monoclinic HfO2 (P21/c), yttrium–hydrogen complex (Y_{Hf}–H_{i}), charge 0, C1 symmetry, local vibrational mode: the highest of 2, mainly a stretch of O-H / DFT (r2SCAN) / isotope shift of the harmonic wavenumber (D in place of the defect's H) -961.5 cm-1 / harmonic H/D wavenumber ratio (D in place of the defect's H) 1.376 / isotope shift of the harmonic wavenumber (¹⁸O in place of ¹⁶O at an O 0.98 Å from the defect's H) -10.9 cm-1
4H-SiC (P63mc), hydrogen at an interstitial site (H_{i}), 4H polytype, charge -1, C3v symmetry, local vibrational mode: the highest of 2 / DFT (r2SCAN) / isotope shift of the harmonic wavenumber (D in place of the defect's H) -397.0 cm-1 / harmonic H/D wavenumber ratio (D in place of the defect's H) 1.362
GaN, hydrogen–nitrogen complex (H_{i}–N_{i}), charge 0, C1 symmetry, local vibrational mode: the 7th highest of 8, in a phonon gap / DFT (r2SCAN) (remark: its lab check passed, but had no case like this) / isotope shift of the harmonic wavenumber (D in place of the defect's H) -9.3 cm-1 / harmonic H/D wavenumber ratio (D in place of the defect's H) 1.020 / isotope shift of the harmonic wavenumber (¹⁵N in place of ¹⁴N at the defect's N) -3.7 cm-1 / isotope shift of the harmonic wavenumber (¹⁵N in place of ¹⁴N at an N 1.02 Å from the defect's H) -6.7 cm-1
diamond cubic Si (Fd-3m), C on Si's site next to interstitial N, charge +1, Cs symmetry, local vibrational mode: the 4th highest of 5 / DFT (r2SCAN) / isotope shift of the harmonic wavenumber (¹⁵N in place of ¹⁴N at the defect's N) -0.5 cm-1 / isotope shift of the harmonic wavenumber (¹³C in place of ¹²C at the defect's C) -16.0 cm-1
alpha-quartz SiO2 (P3221), carbon–lithium complex (C_{Si}–Li_{i}), charge 0, C1 symmetry, local vibrational mode: the 3rd highest of 3, in a phonon gap / DFT (r2SCAN) (remark: its lab check passed, but had no case like this; may lie within the host's longitudinal optical band) / isotope shift of the harmonic wavenumber (¹³C in place of ¹²C at the defect's C) -4.7 cm-1
beta-Si3N4 (P63/m), hydrogen–oxygen complex (H_{i}–O_{i}), charge +1, C1 symmetry, local vibrational mode: the 2nd highest of 2, a bend or wag of H across its bond to O / DFT (r2SCAN) / isotope shift of the harmonic wavenumber (¹⁸O in place of ¹⁶O at the defect's O) -5.3 cm-1 / isotope shift of the harmonic wavenumber (¹⁵N in place of ¹⁴N at an N 1.49 Å from the defect's O) -2.3 cm-1
α-Al2O3 (R-3c), La on Al's site next to interstitial H, charge -1, C1 symmetry, local vibrational mode: the highest of 3 / DFT (r2SCAN) / isotope shift of the harmonic wavenumber (D in place of the defect's H) -555.6 cm-1 / harmonic H/D wavenumber ratio (D in place of the defect's H) 1.393
HfZrO4 (Pc), carbon–strontium complex (C_{O}–Sr_{Hf}), polar orthorhombic phase, Hf and Zr in alternate (001) planes, charge +4, at a 3-fold site of O, C1 symmetry, local vibrational mode: the 2nd highest of 5 / DFT (r2SCAN) (remark: its lab check passed, but had no case like this; the structure changed as it relaxed) / isotope shift of the harmonic wavenumber (¹³C in place of ¹²C at the defect's C) -40.5 cm-1
monoclinic ZrO2 (P21/c), interstitial H next to interstitial O, charge -1, C1 symmetry, local vibrational mode: the highest of 3, mainly a stretch of O-H / DFT (r2SCAN) / isotope shift of the harmonic wavenumber (D in place of the defect's H) -994.9 cm-1 / harmonic H/D wavenumber ratio (D in place of the defect's H) 1.375 / isotope shift of the harmonic wavenumber (¹⁸O in place of ¹⁶O at the defect's O) -11.6 cm-1
InGaZnO4 (P2/m), Al on Zn's site next to interstitial O, Ga and Zn ordered in rows, charge +1, C1 symmetry, local vibrational mode: the 2nd highest of 4, an asymmetric Ga-O-Al stretch / DFT (r2SCAN) (remark: its lab check passed, but had no case like this; may lie within the host's longitudinal optical band) / isotope shift of the harmonic wavenumber (¹⁸O in place of ¹⁶O at the defect's O) -7.2 cm-1 / isotope shift of the harmonic wavenumber (¹⁸O in place of ¹⁶O at an O 1.82 Å from the defect's Al) -6.0 cm-1